Computed values

| compound | space group | case | measured | theory | result |
|---|---|---|---|---|---|
| PtSiS | P213, #198 | temperature: 300, mass of: S, mass: 79.0 | - | Boltzmann equation in PET-MAD, on a structure that the potential relaxed and DFT didn't, with S's mass set to 79 | average κL at room temperature (MLIP, BTE, one element's mass modified) 27.86 W m-1 K-1; maximum directional κ_lat at room temperature from the phonon BTE with an ML potential and an artificial mass for one element 27.86 W m-1 K-1; lattice thermal conductivity along the least conductive direction at room temperature (BTE, machine-learned potential, atomic mass of one element changed) 27.86 W m-1 K-1; ratio of maximum to minimum directional lattice thermal conductivity at room temperature from the Boltzmann transport equation with a machine learning potential and a modified atomic mass for one element 1.00; mean lattice thermal conductivity κl at room temperature from Boltzmann transport using an ML potential, with all elements monoisotopic and one assigned a different mass 28.63 W m-1 K-1; mean relative phonon linewidth at room temperature (BTE, machine-learning potential, one element's mass changed) 0.27 % |
| SrY2O4 | Pnma | - | thermal conductivity = 7.6 W/(m K) (polycrystal, 300 K, 98.8% dense, laser flash) | r²SCAN | lattice contribution to the thermal conductivity along a at room temperature (Boltzmann transport, r2SCAN functional) 3.11 W m-1 K-1; lattice thermal conductivity along the b axis at room temperature (BTE, r2SCAN) 7.19 W m-1 K-1; phonon thermal conductivity along the c axis at room temperature from r2SCAN Boltzmann transport calculations 2.93 W m-1 K-1; thermal-conductivity-weighted median phonon mean free path at room temperature from r2SCAN BTE calculations 19.0 nm; average LTC at room temperature excluding isotope scattering, from r2SCAN Boltzmann transport calculations 4.42 W m-1 K-1; r2SCAN BTE 4ph share of heat-carrying phonon scattering at room temperature 10.8 % |